Computed values

Within PBEsol on HSE06 geometries, the point defect Mo_i in α-Al2O3 (charge +2, spin 1, about S6 symmetry, nucleus: Al with 6 O at 1.82 to 2.00 Å, 3.71 Å from the atom with the most spin, mean of 6 alike) (remark: the isotropic part lacks core polarization) is found to have a ²⁷Al Fermi contact coupling A_iso of 4.57 MHz and an axial part b of the aluminum-27 hyperfine interaction (A∥ = A_iso + 2b) of 0.60 MHz. Mg_Al–Ti_Al in AlN (charge -1, spin 1/2, about Cs symmetry, nucleus: Al with 4 N at 1.85 to 1.89 Å, 3.03 Å from the atom with the most spin, mean of 2 alike) was studied in PBEsol on HSE06 geometries (remark: the isotropic part lacks core polarization), where its ²⁷Al Fermi contact coupling A_iso equals 18.7 MHz and its axial part b of the aluminum-27 hyperfine interaction (A∥ = A_iso + 2b) equals 0.64 MHz.